| Compound | Symmetry | System | Method | Remark | Result | experimental value |
|---|---|---|---|---|---|---|
| CsLuZnSe3 | Cmcm, orthorhombic | - | r2SCAN+rVV10 | - | volume 28.7 Å³ per atom | - |
| SrPt4P6 | C2/c, monoclinic | - | r2SCAN+rVV10 | - | volume 17.2 Å³ per atom | - |
| BiZnO3 | R3, rhombohedral | - | r2SCAN+rVV10 | - | magnetic moment 0.00 μB per atom | - |
| MgCuAs | Pnma, orthorhombic | - | r2SCAN+rVV10 | - | shear modulus 42 GPa; Young's modulus 110 GPa | - |
| RbSr2As5 | Cmc21, orthorhombic | - | r2SCAN+rVV10 | - | bulk modulus 38 GPa | - |
| Ag2SiS3 | P21/c, monoclinic | - | derived from a search for surface states (r2SCAN+rVV10) | - | share of the crystal's semilocal gap that the face keeps 100 % | - |
| NiOs | P4/mmm, tetragonal | - | r2SCAN meta-GGA | - | volume 12.3 Å³ per atom | - |
| Cd7ZnTe8 | F-43m, cubic | germanium on the tellurium site (Ge_Te) | the study of a defect (r2SCAN+rVV10, along one configuration coordinate) | - | width of the defect's emission band at half its height, at 300 K 0.26 eV; defect's Huang-Rhys factor 13.2 | - |
| Zr3O2 | R-3c, rhombohedral | - | r2SCAN meta-GGA | - | shear modulus 109 GPa; Young's modulus 274 GPa | - |
| Hg2GeSiP4 | I-4 | - | the study of doping limits (r2SCAN, against HSE06's band edges) | - | n-type doping limit below the conduction-band bottom 0.13 eV; p-type doping limit above the valence-band top 0.18 eV | - |
| Sc3CuGa2 | P-3m1, trigonal | - | r2SCAN meta-GGA | - | theoretical band gap 0.00 eV | - |
| FeCo4Al3 | P4/mmm, tetragonal | neutral cobalt vacancy (V_Co), Co-rich | r2SCAN meta-GGA | - | formation energy 1.33 eV | - |
| K2HgGeTe4 | I-42m | (100) surface | r2SCAN meta-GGA | - | ionization energy 5.40 eV | - |
| Ca13Al14 | C2/m, monoclinic | - | r2SCAN meta-GGA | - | density 2.14 g/cm³; energy above competing phases 2 meV/atom; cohesive energy 3.16 eV/atom; states at Fermi level 0.50 per eV per atom | - |
| Y12Si5S28 | P1, triclinic | start: r²SCAN | GW (G0W0@r2SCAN) | - | theoretical band gap 3.06 eV | Y6Si2.5S14 (alloy, hexagonal, P63): band gap = 2.4 eV |
| Co5Ni2 | C2/m, monoclinic | - | r2SCAN meta-GGA | 65% if the elements aren't told apart | share of the equilibrium shape on its main form of face 33 % | - |
| BaPb3O4 | P-62c, hexagonal | - | r2SCAN+rVV10 | - | formation energy -1.72 eV per atom | - |
| CdZn3S4 | P-43m, cubic | - | r2SCAN meta-GGA | - | volume 20.9 Å³ per atom | - |
| DyPd2Sn | Fm-3m | - | r2SCAN meta-GGA | 4f moments left out | magnetic moment 0.00 μB per atom | - |
| V2Fe7 | P-3m1, trigonal | - | r2SCAN meta-GGA | - | formation energy -0.11 eV per atom | - |
| Sc6Rh7Al16 | Fm-3m, cubic | - | r2SCAN meta-GGA | - | magnetic moment 0.00 μB per atom | - |
| TaAlGe | P3212, trigonal | - | r2SCAN meta-GGA | - | density 9.64 g/cm³; energy above competing phases 48 meV/atom; cohesive energy 5.41 eV/atom; states at Fermi level 0.35 per eV per atom | - |
| LiSi | I41/a, tetragonal | (310) face | r2SCAN meta-GGA | - | surface energy 0.78 J/m² | - |
| Ta5W3 | P4/mmm, tetragonal | (112) face | r2SCAN meta-GGA | - | work function 4.18 eV | - |